Computed values

TiN (Fm-3m, no. 225), cleavage fracture on a (100) plane decorated with Cr_Ti substitutional defects, 2.79 Cr/nm² (1 per 4 in-plane primitive cells), charge-neutral cell, cleaved between planes 2.12 Å apart, Ti and N in the outermost layer of both faces by r²SCAN+rVV10 on r²SCAN geometries (remark: not checked against measurements) => change in rigid work of separation per Cr atom relative to the pure crystal -0.38 eV, maximum traction under rigid separation (estimated at the r2SCAN peak-traction opening) 33.7 GPa, relative change in cohesive strength vs. the pure crystal (estimated at the r2SCAN peak-stress separation) -0.9 %